1. 4H-silicon carbide, O in an interstitial position neighboring a P-on-Si substitution, 4H polytype, charge 0, spin 1/2, on the hexagonal site of Si, about Cs symmetry, nucleus: C with 1 P at 1.83 Å and 3 Si at 1.84 to 1.90 Å, 1.83 Å from the atom with the most spin: PBEsol on HSE06 geometries (remark: this charge is never the stable one) isotropic ¹³C hyperfine coupling a 51.4 MHz, axial ¹³C hyperfine coupling b (A∥ = a + 2b) 5.07 MHz, net spin on the atom (in its Voronoi cell) 0.064 electrons